DFT results

According to DFT (r2SCAN), monoclinic Ca$_2$Rh$_2$GaSn$_3$ [Cm] has a hyperbolic bandwidth of 0.00 eV and an average imaginary part of the interband relative permittivity (800–2500 nm) of 28.
At the DFT (r2SCAN) level, orthorhombic AgPtScO$_4$ [Imma] shows an electron DOS mass m$_{de}$ of 1.4 m_e, a N$_c$ at 300 K of 4e+19 cm^-3, an energy separation to the next conduction band of 0.03 eV, a hole effective mass m$_p$* of 2.1 m_e, a density-of-states mass m$_d$* for holes of 6.1 m_e and a N$_V$ (300 K) of 3.8e+20 cm^-3.
According to r2SCAN+rVV10, monoclinic Cs$_2$KUS$_4$ [P2/m] has a magnetization M of 0.00 Bohr magnetons per atom.
At the DFT (r2SCAN) level, tetragonal TiFeCo$_2$Ir$_2$Al$_2$ [P$\bar{4}$m2] shows a CIELAB lightness of 79, a CIE 1976 a* coordinate of -2, a CIE b* of -1 and a CIELAB chroma of 2.
At the DFT (r2SCAN) level, monoclinic TaVIr$_2$Ge$_2$ [Pm] shows a calculated minimum direct energy gap of 0.79 eV and a calculated SOC-corrected band gap of 0.58 eV.
According to r2SCAN+rVV10, monoclinic Tl$_2$TiSb$_2$Se$_6$ [C2/m] has a thallium electric field gradient (V$_{zz}$) of -7.95 ×10²¹ V/m², a η of the EFG at Tl of 0.19, a titanium electric field gradient (V$_{zz}$) of 0.57 ×10²¹ V/m², a η of the EFG at Ti of 0.97, a magnitude of C$_Q$(Ti) of 3.41 MHz and a Ti NQR frequency ν$_{NQR}$ (highest line) of 0.657 MHz.
According to r2SCAN+rVV10, tetragonal Rb$_2$Mg$_2$InCl$_7$ [I4/mmm] has an avg. Bader vol. (Rb) of 27.8 Å³, an avg. Bader vol. (Mg) of 5.4 Å³, an avg. Bader vol. (In) of 29.0 Å³ and an avg. Bader vol. (Cl) of 31.0 Å³.
According to r2SCAN+rVV10, monoclinic C$_{10}$H$_{10}$Cl$_4$MnN$_2$ [C2/c] has a magnetization M of 0.00 Bohr magnetons per atom.
At the DFT (r2SCAN) level, orthorhombic Fe$_5$Co [Cmmm] shows a calculated electronic band gap of 0.00 eV.
At the DFT (r2SCAN) level, La3RhPd [P-1] shows a DOS at E$_F$ of 0.89 per eV per atom.
According to DFT (r2SCAN), α-BaCaAlF$_7$ has a C46 of 2.9 GPa.
According to DFT (r2SCAN), tetragonal Sn$_3$Ge [P$\bar{4}$m2] has an avg. Bader vol. (Sn) of 33.0 Å³ and an avg. Bader vol. (Ge) of 29.2 Å³.
At the DFT (r2SCAN) level, tetragonal CuAl$_2$Se$_4$ [I$\bar{4}$2m] shows a copper electric field gradient (V$_{zz}$) of 1.36 ×10²¹ V/m², a η of the EFG at Cu of 0.00, a magnitude of C$_Q$(Cu) of 7.22 MHz, a Cu NQR frequency ν$_{NQR}$ (highest line) of 3.61 MHz, an aluminum electric field gradient (V$_{zz}$) of -0.23 ×10²¹ V/m² and a η of the EFG at Al of 0.00.
At the DFT (r2SCAN) level, tetragonal Sr$_2$PdAu$_4$Ga$_3$ [P$\bar{4}$m2] shows a ρλ along the worst axis of 22.9 ×10⁻¹⁶ Ω m².
According to DFT (r2SCAN), tetragonal Ba$_2$Pt$_4$In$_3$Sb [P$\bar{4}$m2] has a reflectance at 450 nm of 47 %, a reflectance at 550 nm of 61 %, a reflectance at 633 nm of 65 % and a reflectance at 650 nm of 65 %.
According to r2SCAN shifted to the HSE06 gap, hexagonal AuInO$_2$ [P6$_3$/mmc] has a zero-frequency electronic refractive index of 2.29, an electronic contribution to the dielectric constant of 5.25, a RI at 589 nm of 2.40, a long-wavelength birefringence of 0.185, a birefringence Δn at 589 nm of 0.249 and a direct optical absorption onset E$_{onset}$ at 1 μm⁻¹ of 3.39 eV.